First-principles data

Compound  Space group  Case  Functional  Remark  Substitution energy [eV]
2H-ScCuO2  P63/mmc  V substituting for Sc, 1 in 8  HSE06  doubtful: it includes the strain energy of another functional's geometry  2.52
Hf3S5Se3Zr  P3m1, No. 156  substitutional vanadium impurity at the hafnium site (site 2 of 3), 1/9 substitution  r²SCAN+D3(BJ)-ATM  -  3.10
AuS2Tl  P4/mbm, No. 127  substitutional silicon impurity at the thallium site (Si_Tl), 1/8 substitution  PET-OMat-S (machine-learned potential)  -  2.74
Th3P4-type Hf3N4  -  substitutional lanthanum impurity at the hafnium site (La_Hf), 1/12 substitution  PBEsol  -  3.54
Nb5Ti  C2/m, No. 12  substitutional zirconium impurity at the titanium site (Zr_Ti), 1/4 substitution  PBEsol  -  0.22
L11 CuPt  -  substitutional gold impurity at the platinum site (Au_Pt), 1/16 substitution  r²SCAN+SOC  doubtful: it includes the strain energy of another functional's geometry  0.38
Pt2Si  I4/mmm, No. 139  substitutional lithium impurity at the platinum site (Li_Pt), 1/32 substitution  r2SCAN  -  0.68
CuAl2-type NiTa2  -  substitutional titanium impurity at the nickel site (Ti_Ni), 1/8 substitution  r²SCAN+rVV10  -  2.00